Computed values

Q: What does r²SCAN give for hexagonal Y3Mg3ZnAl2 [P-62m, no. 189]?
A: The average Bader volume per Y atom is 18.9 Å^3, the average Bader volume per Mg atom is 8.8 Å^3, the average Bader volume per Zn atom is 43.2 Å^3 and the average Bader volume per Al atom is 41.6 Å^3.